DFT results

- Zr3Sc2CaN6 (P-1), Ti_Zr (site 2 of 2), site fraction 1/9: vdW-DF2 (remark: doubtful: it includes the strain energy of another functional's geometry) substitution energy 0.5 eV
- MgSO4 (Pmn21), neutral O vacancy (site 3 of 3), 24-atom cell: PBEsol theoretical largest spacing between adjacent energy levels near the Fermi level 4.806 eV, theoretical E_LUMO − E_HOMO 4.806 eV
- Ga2Pt2FeMnTi2 (P-4m2), Ag_Pt (site 2 of 2), site fraction 1/8: PBEsol electronic DOS in a window of about ±0.4 eV centered on the Fermi energy 0.483 states/eV per atom, spin polarization near the Fermi level 8.62 %, net spin magnetization integrated over the cell 3.831 Bohr magnetons, max. atomic spin moment ms 1.347 Bohr magnetons
- TiNiAl6 (C2/m), (010) surface, 5.9 Å film: LDA (remark: doubtful: it includes the strain energy of another functional's geometry) surface energy σ 1.7 J/m²
- (1 1 0) Ti6N5 surface (C2/m), 8.5 Å thick film: PBEsol surface energy σ 2.7 J/m²
- ZnCdLa2P2O2 (P-4m2): MACE-MPA-0 (machine-learned potential) atomic volume 19 Å³/atom
- InTi5, (010) slab, thickness: approx. 12 Å: PBEsol electron work function 4.1 eV
- IrScY (P-62m): r2SCAN+SOC ΔHf -0.8 eV per atom
- Ba2GaSn6 (Fm-3m), (110) surface, 7.2 Å film: optB88-vdW electron work function 3.5 eV
- PoGa2Se4 (I4/m): PET-MAD-S 1.6 (machine-learned potential) wavenumber of the lowest-lying optical phonon at the Brillouin zone centre (negative if imaginary) 81.08 cm-1
- HgAg2SiOTe2Se (Cm): r2SCAN hole eff. mass (directional harmonic avg.) 0.421 m_0, ΔE_mix vs. Cm Ag2HgSiOTe3 and Cm Ag2HgSiOSe3 0.109 meV/atom
- RbMoPO5Cl (P4/nmm): PBEsol+SOC magnetic moment per atom 0.1 μB per atom